Calculated properties

With transition-state theory on RPBE with PBEsol's prefactor, we obtain for a single Ir adatom at a B-type step on Ir(111) with Co in every other edge site (remark: the same calculation in r2SCAN+rVV10 missed its lab check on barriers; the adatom is metastable, as it's lower once it enters or rearranges the surface; the added element's arrangement is assumed) a terrace hopping rate per path at 25 °C of 2.1e+06 s⁻¹, a terrace hopping rate per path at 100 °C of 3.5e+07 s⁻¹, a terrace hopping rate per path at 250 °C of 8.8e+08 s⁻¹ and a terrace hopping rate per path at 400 °C of 5.2e+09 s⁻¹.
Calculations on a single adatom of W at a step of type A (square microfacet) on Re(0001) with transition-state theory on PBEsol with r2SCAN+rVV10's prefactor (remark: the same calculation in r2SCAN+rVV10 missed its lab check on barriers) yield a terrace hopping rate per path at 25 °C of 5000 s⁻¹, a terrace hopping rate per path at 100 °C of 280000 s⁻¹, a terrace hopping rate per path at 250 °C of 2.8e+07 s⁻¹ and a terrace hopping rate per path at 400 °C of 3.5e+08 s⁻¹.
Calculations on an isolated Bi atom adsorbed at the B-type ledge of Pd(111) (triangular microfacet geometry) with transition-state theory on r2SCAN+rVV10 with PBEsol's prefactor (remark: this method missed its lab check on barriers; the slab's magnetism may be an artefact; only a scale, as the barrier is under 3 kT) yield a terrace hopping rate per path at 250 °C of 1.1e+11 s⁻¹ and a terrace hopping rate per path at 400 °C of 1.9e+11 s⁻¹.
Calculations on an isolated Ir atom adsorbed at the B-type ledge of Ag(111) (triangular microfacet geometry) with transition-state theory on RPBE with r2SCAN+rVV10's prefactor (remark: the same calculation in r2SCAN+rVV10 missed its lab check on barriers; the adatom is metastable, as it's lower once it enters or rearranges the surface; functionals disagree on its spin; only a scale, as the barrier is under 3 kT) yield a terrace hopping rate per path at 100 °C of 6.7e+10 s⁻¹, a terrace hopping rate per path at 250 °C of 1.5e+11 s⁻¹ and a terrace hopping rate per path at 400 °C of 2.4e+11 s⁻¹.
With transition-state theory on RPBE with r2SCAN+rVV10's prefactor, we obtain for an isolated Al atom adsorbed at the B-type ledge of Mg(0001) (triangular microfacet geometry) (remark: the same calculation in r2SCAN+rVV10 missed its lab check on barriers; the adatom is metastable, as it's lower once it enters or rearranges the surface; only a scale, as the barrier is under 3 kT) a terrace hopping rate per path at 25 °C of 1.3e+12 s⁻¹, a terrace hopping rate per path at 100 °C of 1.5e+12 s⁻¹, a terrace hopping rate per path at 250 °C of 1.6e+12 s⁻¹ and a terrace hopping rate per path at 400 °C of 1.7e+12 s⁻¹.
With transition-state theory on r2SCAN+rVV10 with PBEsol's prefactor, we obtain for a single adatom of Ti at a step of type A (square microfacet) on Pt(111) (remark: this method missed its lab check on barriers; the slab's magnetism may be an artefact) a terrace hopping rate per path at 25 °C of 1.4e+09 s⁻¹, a terrace hopping rate per path at 100 °C of 6.9e+09 s⁻¹, a terrace hopping rate per path at 250 °C of 4.3e+10 s⁻¹ and a terrace hopping rate per path at 400 °C of 1.2e+11 s⁻¹.
Calculations on a single adatom of Nb at a step of type A (square microfacet) on Ni(111) with transition-state theory on RPBE (remark: the same calculation in r2SCAN+rVV10 missed its lab check on barriers; the adatom is metastable, as it's lower once it enters or rearranges the surface; only a scale, as the barrier is under 3 kT) yield a terrace hopping rate per path at 100 °C of 1.8e+11 s⁻¹, a terrace hopping rate per path at 250 °C of 4e+11 s⁻¹ and a terrace hopping rate per path at 400 °C of 6.3e+11 s⁻¹.
Calculations on a single adatom of Rh at a step of type A (square microfacet) on Hf(0001) with transition-state theory on r2SCAN+rVV10 with PBEsol's prefactor (remark: this method missed its lab check on barriers; the slab's magnetism may be an artefact) yield a terrace hopping rate per path at 25 °C of 2.6e+06 s⁻¹, a terrace hopping rate per path at 100 °C of 4.3e+07 s⁻¹, a terrace hopping rate per path at 250 °C of 1.1e+09 s⁻¹ and a terrace hopping rate per path at 400 °C of 6.4e+09 s⁻¹.
With transition-state theory on RPBE with r2SCAN+rVV10's prefactor, we obtain for an isolated Zn atom adsorbed at the B-type ledge of Cu(111) (triangular microfacet geometry) (remark: the same calculation in r2SCAN+rVV10 missed its lab check on barriers; only a scale, as the barrier is under 3 kT) a terrace hopping rate per path at 25 °C of 3.1e+11 s⁻¹, a terrace hopping rate per path at 100 °C of 4.3e+11 s⁻¹, a terrace hopping rate per path at 250 °C of 6.3e+11 s⁻¹ and a terrace hopping rate per path at 400 °C of 7.7e+11 s⁻¹.
With transition-state theory on PBEsol with r2SCAN+rVV10's prefactor, we obtain for a single adatom of Cr at a step of type A (square microfacet) on Au(111) (remark: the same calculation in r2SCAN+rVV10 missed its lab check on barriers; only a scale, as the barrier is under 3 kT) a terrace hopping rate per path at 100 °C of 8.9e+10 s⁻¹, a terrace hopping rate per path at 250 °C of 1.9e+11 s⁻¹ and a terrace hopping rate per path at 400 °C of 2.8e+11 s⁻¹.
With transition-state theory on RPBE with PBEsol's prefactor, we obtain for an isolated Au atom adsorbed at the B-type ledge of Ti(0001) (triangular microfacet geometry) (remark: the same calculation in r2SCAN+rVV10 missed its lab check on barriers) a terrace hopping rate per path at 25 °C of 3.7e+10 s⁻¹.